Computed values

[HSE06 on r2SCAN geometries] amorphous In-Ga-Zn oxide (In:Ga:Zn = 10:1:1), In atom (bonded to 5 O; 3.65 Å from the defect) at an O vacancy (charge 0; the missing O was bonded to 3 In; nearest metals In at 1.8 Å, In at 2.3 Å, In at 2.3 Å, In at 3.1 Å and In at 3.6 Å) (remark: such values missed their lab check, which had only other elements; a learned potential made the glass; it may ionize in a larger cell): ¹¹⁵In quadrupolar coupling constant C_Q = -135 MHz
[HSE06 on r2SCAN geometries] am-In₂O₃, In atom (bonded to 6 O at 2.05 to 2.40 Å), defect-free, quenched sample 1 (remark: such values missed their lab check, which had only other elements; a learned potential made the glass): ¹¹⁵In quadrupolar coupling constant C_Q = -191 MHz